Computed values

Pca2_1 Hf0.5Zr0.5O2:(Al,Ti) with 6.25% Al and 3.12% Ti on the cation sublattice and 1.56% charge-compensating V_O on the O sublattice, zero stress, one Zr15Hf14Al2TiO63 SQS supercell, best unconstrained minimum-energy path found for switching 32 f.u. by r²SCAN+rVV10 (remark: not checked against measurements) → ferroelectric switching barrier 24.4 meV per formula unit
alpha-Al2O3 in R-3c, Mg on Al's site next to Si on Al's site, charge -1, spin 1/2, about C1 symmetry, nucleus: O with 1 Si at 1.73 Å and 3 Al at 1.89 to 2.09 Å, 1.73 Å from the atom with the most spin by HSE (remark: this charge is never the stable one) → smallest-magnitude principal value of the ¹⁷O hyperfine tensor -80.6 MHz, ¹⁷O principal hyperfine coupling constant (middle by magnitude) -81.1 MHz, largest-magnitude principal value of the ¹⁷O hyperfine tensor -102 MHz, core-polarisation term of the isotropic ¹⁷O HFCC 3.90 MHz
Ga dangling bond back-bonded to three N atoms near the interface of SiO2 on the polar faces of Al0.25Ga0.75N, 0.6 Å into the Al0.25Ga0.75N from interface 1, the metal face, (0001), of Al0.25Ga0.75N against SiO2, total charge 0, reaction: Ga• + H2O → Ga-OH + H by r²SCAN + transition-state theory with a kT/h prefactor (remark: one path at one site in one model; the released atom ends up bonded, not free; more than one step, with one saddle converged; not checked against measurements) → log₁₀ of the forward reaction rate (s⁻¹) including zero-point energy at 125 °C -5.3, log₁₀ of the forward reaction rate (s⁻¹) including zero-point energy at 400 °C 2.4
ordered In0.25Al0.75P in P-43m, point defect Cl_{i}, atomically ordered alloy by G0W0 from r²SCAN + r²SCAN relaxation energies (remark: a lower state may be missing; the host's gap may be too narrow; not converged with the cell's size; not checked against measurements) → (+/−) level relative to the valence band maximum 1.48 eV
gas-phase Rh(Me-amd)(CO)2 + PH3 → Rh(PH2)(CO)2 + HMe-amd, HMe-amd: N,N'-dimethylacetamidine, Me-amd: N,N'-dimethylacetamidinate by transition-state theory with Eckart tunneling on PBE0-D3(BJ)//ωB97X-D3(BJ) (remark: the same calculation in ωB97M-V missed its lab check on rates) → log10(k_∞/cm³ molecule⁻¹ s⁻¹) at 100 °C -18.1, log10(k_∞/cm³ molecule⁻¹ s⁻¹) at 200 °C -16.5, log10(k_∞/cm³ molecule⁻¹ s⁻¹) at 300 °C -16.0, log10(k_∞/cm³ molecule⁻¹ s⁻¹) at 400 °C -15.6
cubic diamond (carbon), (Mg_{C} + O_{C}) complex, charge +2, spin 1, about C3v symmetry, nucleus: C with 4 C at 1.53 to 1.54 Å, 3.71 Å from the atom with the most spin, mean of 6 alike by HSE → isotropic ¹³C hyperfine coupling constant 2.41 MHz, dipolar ¹³C hyperfine coupling constant T (A∥ = a_iso + 2T) 0.83 MHz, spin-up minus spin-down electron count in the atom's Voronoi cell 0.010 electrons, s-projected spin magnetization within the atom's PAW sphere 0.001 electrons, PAW-sphere p spin population of the atom 0.007 electrons
hydroxylated, reconstructed SrO-terminated (001) surface of tetragonal SrTiO3, with OH bridging two Sr and lattice OH, after replacing 6.6 OH per nm² by Br, removal of one surface atom as SrBr2(g), lateral cell area of 1.21 nm² by rev-vdW-DF2//r²SCAN+rVV10 (remark: not checked against measurements; a rebuilt layer, which a real surface needn't reach; an upper bound) → minimum removal energy over the sites sampled, any ligands coming from the surface 3.06 eV
germanium, point defect Hg_{Ge}, at the measured lattice, charge -1, spin 1/2, about Cs symmetry, nucleus: Ge with 4 Ge at 2.45 Å, 3.94 Å from the atom with the most spin, mean of 2 alike by HSE (remark: probably depends on the cell's size; sensitive to the k-mesh; the isotropic part lacks core polarization) → ⁷³Ge principal hyperfine coupling constant of smallest magnitude -3.23 MHz, intermediate-magnitude principal value of the ⁷³Ge hyperfine tensor -3.43 MHz, principal component of A(⁷³Ge) with the largest absolute value -9.95 MHz